Computed values

formula & symmetry & case & functional & remark & isotropic ²⁹Si hyperfine coupling a [MHz] & axial ²⁹Si hyperfine coupling b (A∥ = a + 2b) [MHz] \\
\hline
diamond cubic Si & No. 227 & (Fe$_\text{i}$–H$_\text{i}$) defect complex, charge 0, spin 3/2, about Cs symmetry, nucleus: Si with 4 Si at 2.36 to 2.39 Å and 1 Fe at 2.88 Å, 2.88 Å from the atom with the most spin, mean of 2 alike & r²SCAN on HSE06 geometries & the isotropic part lacks core polarization & -9.22 & -0.52 \\